crystal  symmetry  system  functional  remark  result
Co₃Si  Pm-3m  -  MACE-MPA-0 (machine-learned potential)  -  mean atomic volume 10.5 Å³ per atom
NbMoN2  R-3m  at 12 GPa  r²SCAN  -  a-axis lattice constant 3.103 Å; unit cell dimension c 14.52 Å; density 8.919 g/cm^3; average distance from each atom to its closest neighbor 2.161 Å; shortest Mo–X distance (X in the first shell) 2.164 Å; longest Mo bond length in the first coordination shell 2.164 Å
C10H6Se2  P-1  at 0.5 GPa  HSE06+D3  -  a-axis lattice constant 5.656 Å; lattice parameter b 7.755 Å; unit cell dimension c 9.916 Å; density 2.249 g/cm^3; average distance from each atom to its closest neighbor 1.237 Å; average distance from the Se site to its 2 nearest neighbors 1.873 Å
Ca6IrO  P-31m  -  LDA  -  mean atomic volume 28.7 Å³ per atom
CsBrCl2  P63/mmc  +3% biaxial strain in the (0001) plane  LDA  doubtful  directional harmonic mean hole mass ⟨1/mh*⟩⁻¹ 2.415 m_0
NpCuPO  P4/nmm  under uniaxial strain of +1.6% in the [001] direction  PET-OMat-S (machine-learned potential)  -  strain-induced change in total energy 1.348 meV/atom; uniaxial normal stress (compression negative) 1.975 GPa
InAl₄As₄Sb  I-4m2  -  r²SCAN  -  a-axis lattice constant 4.144 Å; unit cell dimension c 29.31 Å; density 4.250 g/cm^3; average distance from each atom to its closest neighbor 2.510 Å; shortest In–X distance (X in the first shell) 2.621 Å; longest In bond length in the first coordination shell 2.621 Å
Sc₅Pb₃  P6₃/mcm  -  WC  -  DOS within ~0.4 eV of EF 0.799 states/eV per atom
Ga₄Sb₃N  Pm-3m  -  BEEF-vdW  -  ΔEf 0.52 eV/atom
InCuPbS3  Cmcm  -  HSE06  doubtful: the k-points may have missed a band edge, or a crossing of bands  calculated band gap Eg 1.43 eV
MnFe₅Cd₄  P4/mmm  -  PBEsol  doubtful  DOS within ~0.2 eV of EF 0.935 states/eV per atom; MAE (positive for easy axis) -0.025 meV/atom; magnetocrystalline anisotropy energy per unit volume (positive values favor an easy axis) -0.277 MJ/m³; isotropic shear modulus μ (Hill approximation) 64.71 GPa; E_Hill 167.7 GPa; C11 292.0 GPa
ZrNi₂Cu  I4/mmm  -  r²SCAN  -  mean atomic volume 13.3 Å³ per atom
PtCo₂PdNi₄  Pmmm  under uniaxial strain of +0.5% in the [100] direction  PBEsol  -  longest Ni bond length in the first coordination shell 2.547 Å; avg. transverse strain εT -0.187 %
TaPt2Pd  Pmmn  -  SevenNet-l3i5 (machine-learned potential)  -  mean atomic volume 15.9 Å³ per atom
Pb₅HgS₆  C2/m  -  r²SCAN  doubtful  directional harmonic mean hole mass ⟨1/mh*⟩⁻¹ 0.475 m_0
vanadium dioxide(R)  -  -  PBEsol+DMFT  -  largest long-lived d-shell local moment in the paramagnetic state 0.654 μB; highest instantaneous on-site magnetic moment of the d electrons 1.573 μB; quasiparticle mass renormalisation 2.020
Ag₇Pb₃  C2/m  pressurized to 2.5 GPa  SevenNet-l3i5 (machine-learned potential)  -  mean atomic volume 20.8 Å³ per atom
carbonyl sulfide  R3m  pressurized to 3 GPa  r2SCAN+rVV10  -  directional harmonic mean hole mass ⟨1/mh*⟩⁻¹ 2.629 m_0
ScPd₅As  P4/mmm  -  SCAN+rVV10  -  ΔEf -0.79 eV/atom
RbKNaP  P63mc  -  vdW-DF2  -  calculated lowest direct bandgap 0.263 eV
KAg₃ZrSe₂S₂  Cmm2  -  vdW-DF3-opt2  -  calculated band gap Eg 1.00 eV
Fe₇Al  Fm-3m  -  r²SCAN  doubtful  mean atomic volume 12.1 Å³ per atom
CuHg₂InS₄  Cm  ε_biax = -3.6% in the (100) plane  PBEsol  -  mean atomic volume 22.0 Å³ per atom
CrCoPd₆  P4/mmm  -  MS-B86bl  not the ground state  DOS within ~0.2 eV of EF 1.133 states/eV per atom; spin polarisation near the Fermi level 14.68 %; highest spin magnetic moment among all atomic sites 3.077 μB